crystal & system & theory & remark & result \\
\hline
amorphous InGaZnO4 of low density (5.53 g/cm³) & In atom (with a share of the trapped electrons; neighbours O at 2.15, 2.21 and 2.26 Å; nearest metal Zn at 3.05 Å; 1.56 Å from the defect) at an O vacancy (charge 0; the missing O was bonded to 2 In and 1 Zn; nearest metals In at 1.6 Å, In at 1.9 Å, Zn at 3.4 Å, Zn at 3.4 Å and Zn at 3.5 Å) & LAK ΔSCF on r²SCAN geometries & not checked against measurements; a learned potential made the glass & core-level In 3d binding-energy shift (relative to its element's mean in the defect-free film) -0.14 eV \\
a-In–Ga–Zn–O with cation ratio In:Ga:Zn = 10:1:1 & In atom (neighbours O at 2.07, 2.22, 2.26, 2.29 and 2.30 Å; H at 1.81 Å; nearest metal In at 3.14 Å; 1.81 Å from the defect) at an O vacancy holding two H (charge 0; as two H on metals; the missing O was bonded to 4 In; nearest metals In at 2.1 Å, In at 2.2 Å, In at 2.3 Å, In at 2.3 Å and In at 3.4 Å) & HSE06 ΔSCF on r²SCAN geometries & not checked against measurements; a learned potential made the glass & core-level In 3d binding-energy shift (relative to its element's mean in the defect-free film) 0.12 eV \\
non-crystalline In$_{2}$O$_{3}$ & In atom (neighbours O at 2.09, 2.23, 2.24, 2.34 and 2.58 Å; H at 1.83 Å; nearest metal In at 3.19 Å; 1.83 Å from the defect) at an O vacancy holding one H (charge -1; as H on metal; the missing O was bonded to 3 In; nearest metals In at 1.4 Å, In at 1.9 Å, In at 2.3 Å, In at 3.1 Å and In at 3.8 Å) & HSE06 ΔSCF on r²SCAN geometries & not checked against measurements; a learned potential made the glass; metals trap two of the electrons, and in HSE06 such forms are almost never as stable as charge +1; without the cell's charged background, about 0.2 eV higher per unit of positive charge & core-level In 3d binding-energy shift (relative to its element's mean in the defect-free film) 0.16 eV \\
a-In–Ga–Zn–O with cation ratio In:Ga:Zn = 2:2:1 & In atom (with a share of the trapped electrons; neighbours O at 2.19, 2.28, 2.39 and 2.47 Å; nearest metal In at 2.80 Å; 2.52 Å from the defect) at interstitial H (charge -1; as a hydroxyl; nearest metals Zn at 2.2 Å, In at 2.5 Å, In at 2.6 Å, Ga at 2.7 Å and Zn at 2.7 Å) & r²SCAN ΔSCF & not checked against measurements; a learned potential made the glass; metals trap two of the electrons, and in HSE06 such forms are almost never as stable as charge +1; includes a lasting rearrangement of the glass; without the cell's charged background, about 0.2 eV higher per unit of positive charge & core-level In 3d binding-energy shift (relative to its element's mean in the defect-free film) 0.02 eV \\
amorphous In-Zn oxide (In:Zn = 1:1) & In atom (neighbours O at 2.11, 2.15, 2.26 and 2.28 Å; H at 1.76 Å; nearest metal Zn at 3.00 Å; 1.76 Å from the defect) at an O vacancy holding one H (charge +1; as H on metal; the missing O was bonded to 3 In and 1 Zn; nearest metals In at 2.0 Å, In at 2.3 Å, In at 2.5 Å, Zn at 2.6 Å and Zn at 2.6 Å) & HSE06 ΔSCF on r²SCAN geometries & not checked against measurements; a learned potential made the glass; without the cell's charged background, about 0.2 eV higher per unit of positive charge & core-level In 3d binding-energy shift (relative to its element's mean in the defect-free film) -0.01 eV \\
amorphous In-Ga oxide (In:Ga = 1:1) & In atom (neighbours O at 2.09, 2.14, 2.22, 2.22, 2.26 and 2.27 Å; nearest metal In at 3.26 Å), defect-free, quenched sample 3 & r²SCAN ΔSCF & not checked against measurements; a learned potential made the glass & core-level In 3d binding-energy shift (relative to its element's mean in the defect-free film) -0.21 eV \\
amorphous In-Ga-Zn oxide (In:Ga:Zn = 2:1:1) & metal with a share of the trapped electrons at an O vacancy (charge 0) & LAK ΔSCF on r²SCAN geometries & not checked against measurements; a learned potential made the glass; some sites may ionize in a larger cell; some sites include a lasting rearrangement of the glass & core-level In 3d binding-energy shift (relative to its element's mean in the defect-free film, mean over 29 sites where that is In) -0.28 eV; core-level In 3d binding-energy shift (relative to its element's mean in the defect-free film, lowest of 29 sites where that is In) -0.93 eV; core-level In 3d binding-energy shift (relative to its element's mean in the defect-free film, highest of 29 sites where that is In) 0.16 eV; scatter (1σ) of the core-level In 3d binding-energy shift (over 29 sites where that is In) 0.27 eV; core-level In 3d binding-energy shift (relative to its element's mean in the defect-free film, mean over the 5 sites where it's bonded to 3 O) -0.28 eV; core-level In 3d binding-energy shift (relative to its element's mean in the defect-free film, mean over the 16 sites where it's bonded to 4 O) -0.21 eV \\
a-In–Ga–Zn–O with cation ratio In:Ga:Zn = 5:1:6 & In atom (with a share of the trapped electrons; neighbours O at 2.03, 2.04, 2.21 and 2.26 Å; nearest metal Zn at 3.10 Å; 2.18 Å from the defect) at an O vacancy (charge 0; the missing O was bonded to 4 In; nearest metals In at 1.5 Å, In at 2.1 Å, In at 2.2 Å, In at 2.6 Å and Zn at 3.7 Å) & HSE06 ΔSCF on r²SCAN geometries & not checked against measurements; a learned potential made the glass & core-level In 3d binding-energy shift (relative to its element's mean in the defect-free film) 0.17 eV \\
a-In–Ga–Zn–O with cation ratio In:Ga:Zn = 4:2:3 & In atom (neighbours O at 2.07, 2.12, 2.18 and 2.19 Å; H at 1.78 Å; nearest metal Zn at 3.20 Å; 1.78 Å from the defect) at interstitial H (charge -1; as H on metal; nearest metals In at 1.8 Å, Zn at 1.8 Å, Ga at 2.8 Å, In at 2.9 Å and Zn at 3.0 Å) & HSE06 ΔSCF on r²SCAN geometries & not checked against measurements; a learned potential made the glass; usually not the lowest form at this charge; without the cell's charged background, about 0.2 eV higher per unit of positive charge & core-level In 3d binding-energy shift (relative to its element's mean in the defect-free film) -0.04 eV \\
a-In–Ga–Zn–O with cation ratio In:Ga:Zn = 3:1:2 & In atom (neighbours O at 2.11, 2.13, 2.30, 2.32 and 2.33 Å; H at 1.82 Å; nearest metal Zn at 3.03 Å; 1.82 Å from the defect) at an O vacancy holding two H (charge 0; as two H on metals; the missing O was bonded to 4 In; nearest metals In at 1.9 Å, In at 2.2 Å, In at 2.4 Å, In at 2.4 Å and Ga at 3.4 Å) & HSE06 ΔSCF on r²SCAN geometries & not checked against measurements; a learned potential made the glass & core-level In 3d binding-energy shift (relative to its element's mean in the defect-free film) 0.22 eV \\
a-In–Ga–Zn–O with cation ratio In:Ga:Zn = 5:1:3 & In atom (with a share of the trapped electrons; neighbours O at 2.17, 2.21, 2.30, 2.34 and 2.39 Å; nearest metal Zn at 3.11 Å; 2.78 Å from the defect) at interstitial H (charge -1; as a hydroxyl; nearest metals Zn at 2.4 Å, In at 2.6 Å, In at 2.7 Å, In at 2.7 Å and In at 2.8 Å) & r²SCAN ΔSCF & not checked against measurements; a learned potential made the glass; it may ionize in a larger cell; metals trap two of the electrons, and in HSE06 such forms are almost never as stable as charge +1; without the cell's charged background, about 0.2 eV higher per unit of positive charge & core-level In 3d binding-energy shift (relative to its element's mean in the defect-free film) -0.11 eV \\